orthorhombic PrP3O9 (#20) by DFT (r2SCAN) => bulk over shear modulus 2.39, longitudinal sound speed 5.70 km/s, transverse sound speed 2.96 km/s, mean sound speed 3.31 km/s, Debye temperature 412 K, minimum lattice thermal conductivity 1.1 W/(m K)